Calculated properties

formula	space group	system	method	remark	result
C15 NbCr2	-	-	OFR2	-	electronic density of states near the Fermi level (within about 0.4 eV) 1.102 states/eV per atom
orthorhombic NbRuRhPt	Pmmm	neutral vacant rhodium site, supercell size: 32 atoms	DFT-PBEsol	-	electronic density of states near the Fermi level (within about 0.4 eV) 0.672 states/eV per atom
MnIr4Ga3	I4/mmm	Co substituting for Mn, 1 in 4	DFT (r2SCAN)	-	electronic density of states near the Fermi level (within about 0.4 eV) 0.231 states/eV per atom; spin polarization ratio near the Fermi energy 34.98 %; total spin moment per cell 16.24 μ_B; maximum spin magnetic moment on a single atom 3.950 μ_B
Ni6Cu7Al	Amm2	Au substituting for Ni (site 6 of 6), 8.33% Au	DFT-PBEsol	-	electronic density of states near the Fermi level (within about 0.4 eV) 0.895 states/eV per atom; spin polarization ratio near the Fermi energy -7.21 %; total spin moment per cell 0.752 μ_B; maximum spin magnetic moment on a single atom 0.188 μ_B
cubic Ca2BiO4	Fd-3m	neutral vacant oxygen site, supercell size: 56 atoms	PBEsol+D3(BJ)	-	electronic density of states near the Fermi level (within about 0.4 eV) 0.299 states/eV per atom
monoclinic TlFeS2	C2/m	neutral vacant iron site, supercell size: 32 atoms	r²SCAN+rVV10	doubtful: the cells may be in different spin or electronic states, so their differences needn't come from the stated change	electronic density of states near the Fermi level (within about 0.4 eV) 0.359 states/eV per atom
tetragonal La5Zn2Te	I4/mcm	neutral tellurium self-interstitial, supercell size: 32 atoms	DFT-PBEsol	-	electronic density of states near the Fermi level (within about 0.4 eV) 1.051 states/eV per atom
trigonal Hf3S4Te2	P-3m1	-	rVV10	-	electronic density of states near the Fermi level (within about 0.4 eV) 0.242 states/eV per atom
hexagonal Ba5Ga2Al3Sn	P-6m2	cadmium dopant on a gallium site, x_Cd = 25%	r²SCAN+SOC	-	electronic density of states near the Fermi level (within about 0.4 eV) 0.369 states/eV per atom
Nb2IrPdSi2	Pmc21	-	r²SCAN+SOC	-	electronic density of states near the Fermi level (within about 0.4 eV) 0.468 states/eV per atom
triclinic Au3Ag7	P-1	nickel dopant on a gold site (next to 10 Ag and 2 Au), 1 out of 9	GAM	-	electronic density of states near the Fermi level (within about 0.4 eV) 0.296 states/eV per atom
tetragonal Pt3Al	P4/mbm	-	DFT-PBEsol	-	electronic density of states near the Fermi level (within about 0.4 eV) 0.536 states/eV per atom
orthorhombic Nb3As2P	Imm2	-	DFT-PBEsol	-	electronic density of states near the Fermi level (within about 0.4 eV) 0.266 states/eV per atom
triclinic Pt3PdNi7	P1	-	DFT (r2SCAN)	-	electronic density of states near the Fermi level (within about 0.4 eV) 1.078 states/eV per atom; spin polarization ratio near the Fermi energy -70.78 %; maximum spin magnetic moment on a single atom 0.911 μ_B
Zn3In2Ge3N8	Cmm2	-	r²SCAN+SOC	-	electronic density of states near the Fermi level (within about 0.4 eV) 0.071 states/eV per atom
C11b Cr2Al	I4/mmm	Ga substituting for Al, 1 in 9	DFT-PBEsol	doubtful: the average over energy may be far from the value at the Fermi level itself, and can even change the other way	electronic density of states near the Fermi level (within about 0.4 eV) 0.777 states/eV per atom
LaAuCu4	F-43m	Ag substituting for Au, 1 in 4	DFT-PBEsol	-	electronic density of states near the Fermi level (within about 0.4 eV) 0.456 states/eV per atom
orthorhombic La5Co2Ge	Fmmm	neutral vacant lanthanum site (14-fold site), supercell size: 32 atoms	DFT-PBEsol	-	electronic density of states near the Fermi level (within about 0.4 eV) 0.969 states/eV per atom
monoclinic Mo2W3Al	Cm	-	optB88-vdW	-	electronic density of states near the Fermi level (within about 0.4 eV) 0.574 states/eV per atom
RhAgAuZn3	I4/mmm	-	DFT (r2SCAN)	-	electronic density of states near the Fermi level (within about 0.4 eV) 0.250 states/eV per atom; Voigt–Reuss–Hill shear modulus 41.80 GPa; VRH Young's modulus 113.6 GPa; mixing energy relative to RhAu2Zn3 and RhAg2Zn3 in the P4/mmm structure -17.63 meV atom⁻¹; Poisson's ratio (Voigt–Reuss–Hill average) 0.359; polycrystalline longitudinal sound velocity 4.104 km/s
hexagonal MgRuAs	P-62m	-	DFT (r2SCAN)	-	electronic density of states near the Fermi level (within about 0.4 eV) 0.439 states/eV per atom
monoclinic Hf3Cr2Mn7	C2/m	neutral vacant hafnium site (16-fold site), supercell size: 36 atoms	DFT-PBEsol	-	electronic density of states near the Fermi level (within about 0.4 eV) 1.304 states/eV per atom; maximum spin magnetic moment on a single atom 0.000 μ_B; spin polarization ratio near the Fermi energy 0.45 %
orthorhombic ZrSb	Cmcm	-	r²SCAN+SOC	-	electronic density of states near the Fermi level (within about 0.4 eV) 0.573 states/eV per atom
triclinic ordered PtSe1.8Te0.2	P1	neutral platinum-on-selenium antisite defect (site 7 of 9), supercell size: 30 atoms	TASK	-	electronic density of states near the Fermi level (within about 0.4 eV) 0.141 states/eV per atom